DFT results

## MoO2Br2* → MoO2Br* + Br* on Mo(110) precovered with 10.7 O/nm², cell cross-section 1.12 nm^2
r2SCAN+rVV10//rev-vdW-DF2 results
remark: the same calculation in rev-vdW-DF2 missed its lab check on clean surfaces' barriers; the layer rearranges into a higher form than its reference, and a lower one may exist; the layer has a lower arrangement that the search missed; the barrier may be too high, as the path starts above the reactants' lowest state
reverse activation barrier from the separately adsorbed products: 1.23 eV